| Compound | Case | Functional | Mean Ti–Cl bond distance [angstrom] | Mean Ti–N bond distance [angstrom] | Shortest intermolecular Cl···H distance [angstrom] | Smallest intermolecular H–H separation [angstrom] | Shortest intermolecular C···H distance [angstrom] |
|---|---|---|---|---|---|---|---|
| solid Ti2(iPr-amd)2Cl6 | P21/c molecular crystal with 2 formula units in the primitive unit cell | rev-vdW-DF2 | 2.386 | 2.043 | 2.57 | 2.23 | 2.84 |